Simulation summary

Task: estimate the rev-vdW-DF2 result for the Ti(NH)F$_3$* fragmentation step giving TiF$_3$* + NH* on a TiN(100) slab with an N/Ti mixed termination (remark: this method missed its lab check).
Answer: energy barrier for the surface reaction from the adsorbed initial state 2.65 eV

Q: What does hybrid DFT (HSE06) give for N on the Si site (N$_\text{Si}$) in β-Si$_3$N$_4$ (charge -2, spin 1/2, about C1 symmetry, nucleus: N with 2 N at 1.42 to 1.43 Å, part of the defect and with the most spin)?
A: The isotropic ¹⁴N hfcc is 39.6 MHz, the ¹⁴N anisotropic hyperfine constant b (A∥ = a + 2b) is 39.6 MHz, the ¹⁴N nuclear quadrupole coupling constant is 4.80 MHz, the quadrupole asymmetry parameter is 0.26, the integrated spin magnetization in the atom's Voronoi volume is 0.658 electrons and the s contribution to the site's PAW-sphere spin magnetisation is 0.022 electrons.

Task: estimate the r²SCAN on r²SCAN+rVV10 geometries result for a surface Ge atom (bonded to 3 Ge, and to O of the adsorbate; 0.5 Å below the adsorbate-free surface's top heavy atom) beside intact adsorbed MoO2Cl2 on clean Ge(100)-p(2×2) with buckled dimers (adsorbed at an areal density of 0.78/nm²).
Answer: Bader atomic charge q(Ge) in the electronic ground state 0.39 e and atoms-in-molecules (AIM) charge on Ge with the core vacancy present and its charge counted 0.20 e

Task: estimate the ωB97M-V/C-PCM//B3LYP-D4 result for the aqueous cleavage of the Ga-P bond of Ga(OH)2(H2O)-PH2 (a cluster model of GaP) by OH⁻ (4 further explicit waters, etchant at 1 mol/L, hydrolysis) (remark: this method missed its lab check; includes the metal's uptake of water; the metal may hold too few waters).
Answer: relative Gibbs energy of the pre-reactive complex (25 °C, separated reactants as zero) -72.5 kJ mol⁻¹, Gibbs energy of the intermediate relative to the separated reactants (with the bond broken and no new group other than water on the metal, 25 °C) 7.1 kJ/mol and ΔG$_{PC}$ relative to isolated reactants (T = 25 °C) -73.5 kJ mol⁻¹

Task: estimate the r²SCAN+rVV10//rev-vdW-DF2 result for Ru(cyclo[CCHCHCHCHCH])* → Ru* + cyclo[CCHCHCHCHCH]* on Al-terminated RuAl(100) (remark: this method puts whole depositions too far uphill).
Answer: reaction energy E$_{rxn}$, non-interacting separate adsorbates 1.09 eV

Task: estimate the r²SCAN+rVV10 result for reconstructed hydroxylated hexagonal La$_2$O$_3$(0001) with OH groups after adsorption of 6.7 HCl/nm² (periodic surface cell, 1.20 nm² in area) (remark: a rebuilt layer, which a real surface needn't reach; from a provisional projection).
Answer: mean ICOHP per Cl-La bond, added Cl with 3 La neighbors -2.03 eV and mean ICOBI per Cl–La bond, added Cl with 3 La neighbours 0.30

Q: What does LAK on r²SCAN geometries give for an In atom (bonded to 6 O; 3.86 Å from the defect) at an O vacancy holding two H (charge 0; as two H on metals; the missing O was bonded to 2 Ga and 1 Zn; nearest metals Ga at 1.7 Å, Ga at 1.9 Å, Zn at 2.0 Å, Zn at 3.8 Å and In at 3.9 Å) in amorphous InGaZnO$_4$ (a-InGaZnO$_4$) (remark: such values missed their lab check, which had only other elements; a learned potential made the glass; the sign means little, as η is near 1)?
A: The ¹¹⁵In C_Q is -216 MHz.

Q: What does ωB97M-V//ωB97X-D3(BJ) give for the gas-phase dissociative ionization e⁻ + WHF4 → WF4⁺ + H + 2 e⁻ (remark: not checked against measurements)?
A: The E$_{th}$ (thermochemical, 0 K) is 11.34 eV.